DFT results

formula, symmetry, case, functional, remark, result
2H-tantalum disulfide, "P63/mmc, #194", "two-dimensional structure, 2 monolayers", rev-vdW-DF2, -, calculated band gap 0.00 eV
Pt3FeY2Si4, "C222, #21", "Y-site Lu, 1 in every 6 substituted", r²SCAN+SOC, doubtful: it includes the strain energy of another functional's geometry, substitution energy 0.35 eV
Mg3Ir2Ag, -, "(110) film, about 11 Å thick (on the ordered crystal's own axes), with Pd for the outermost Ag", BEEF-vdW, -, calculated band gap 0.00 eV
W, Pm-3n, "Ti substituting for W (14-fold site), 6.25% Ti", HSE03, -, DOS near EF (about ±0.4 eV) 0.450 states/eV per atom
V2W2BC3, Cm, -, PET-OMAD-S (machine-learned potential), -, elastic-constant Debye temperature TD 524.8 K
Ag2HgSiS3Se, Cm, -, SCAN+rVV10, -, CBM effective mass 0.15 m_0
InAgMg2S4, "I-42m, #121", -, DFT (PBEsol), -, Hill shear modulus 16.70 GPa; modulus of elasticity (Hill average) 45.83 GPa; C11 73.73 GPa; C12 55.29 GPa
GaPd4Y2Ge3, "C222, #21", "Ge-site As (4-fold site), 1 in every 9 substituted", DFT (PBEsol), -, DOS near EF (about ±0.4 eV) 0.513 states/eV per atom